Calculated properties

BaSrZr2O6 (Amm2), +1% biaxial strain in the (001) plane by GGA-PBEsol -> longest O bond length in the first coordination shell 2.128 Å, out-of-plane strain normal to (001) -0.757 %
Li3Ti (Pm-3m) by MACE-MPA-0 (machine-learned potential) -> V/N 18.0 Å^3/atom
ordered AlSe0.75S0.25 (P3m1), (0001)-plane biaxial strain: +0.8% by PBEsol+D3(BJ) -> V/N 23.2 Å^3/atom
TaSbO5 (Cmmm) by revPBE -> calculated bandgap energy 0.83 eV